Calculated properties

Crystal  Space group  Method  Volume per atom [Å³/atom]
Be3Sb2P4  P-1, #2  r2SCAN+rVV10  19
Mn2InC  P63/mmc, #194  r2SCAN meta-GGA  13
Ti4ZnN2  Cmcm, #63  r2SCAN meta-GGA  12
Y2Si5  P-1, #2  r2SCAN meta-GGA  20
Ti2FeRu  Fm-3m, #225  r2SCAN meta-GGA  14
Sb2TeS2O14  C2/m  r2SCAN+rVV10  14
AuInHfF6  P-1, #2  r2SCAN meta-GGA  14
Ag7BiGe3O12  P312, #149  r2SCAN+rVV10  13